At the GGA-PBEsol level, the Σ9(11 11 1̄)/(1̄1̄1)[11̄0] asymmetric tilt grain boundary of fcc rhodium (remark: not checked against measurements) shows a work of separation of 3.87 J/m². According to GGA-PBEsol, the (411) twin boundary in rutile SnO2 (remark: not checked against measurements; a lower structure may exist; the cut leaves faces that lie above the crystal's plain ones) has a work of separation of 1.62 J/m². At the RPBE level, the (1 1 2̄ 11) symmetric tilt boundary about the [11̄00] axis in hexagonal close-packed Ru (remark: not checked against measurements) shows a work of separation of 3.56 J/m². At the GGA-PBEsol level, the Σ7 (111) twist grain boundary in rock-salt TiN (remark: not checked against measurements) shows a work of separation of 4.65 J/m². At the r²SCAN level, the Σ57 (227)[1-10] symmetric tilt grain boundary in fcc Ir (remark: not checked against measurements; the cut leaves faces that lie above the crystal's plain ones) shows a work of separation of 5.16 J/m². According to GGA-PBEsol, the bcc Mo(110)/Cl/bcc Mo(110) junction with 7.1 Cl atoms per nm² (lower layer first, close-packed rows parallel) (remark: the same calculation in r2SCAN missed its lab check; an idealized interface) has a work of separation (at the weakest cut) of 1.81 J/m². At the r²SCAN level, the (101̄1) symmetric tilt boundary about the [12̄10] axis in hexagonal close-packed Os (remark: not checked against measurements) shows a work of separation of 6.70 J/m². According to r²SCAN, the Σ9 (110) twist grain boundary in fcc Cu (remark: not checked against measurements; the cut leaves faces that lie above the crystal's plain ones) has a work of separation of 2.84 J/m². At the GGA-PBEsol level, the (112̄2) symmetric tilt boundary about the [11̄00] axis in hexagonal close-packed Hf (remark: not checked against measurements; the boundary is a wide layer) shows a work of separation of 3.91 J/m². At the r²SCAN level, the Σ5(430)/(100)[001] asymmetric tilt GB in fcc Au (remark: not checked against measurements) shows a work of separation of 1.66 J/m². At the RPBE level, the Σ51 (117)[1-10] symmetric tilt grain boundary in fcc Al (remark: not checked against measurements; the cut leaves faces that lie above the crystal's plain ones) shows a work of separation of 1.41 J/m². At the r²SCAN level, the Σ5 (430)/(100)[001] asymmetric tilt grain boundary in CsCl-type RhAl (remark: not checked against measurements) shows a work of separation of 3.13 J/m².